Simulation summary

Task: estimate the WC result for orthorhombic Sr4SeTe3 [Cmmm].
Answer: theoretical lowest direct bandgap 1.597 eV

Task: estimate the DFT-HSE06 result for tetragonal zinc titanium nitride (ZnTiN2) [I-42d] ([001], [100] shear strain component = +2.25%).
Answer: theoretical lowest direct bandgap 3.704 eV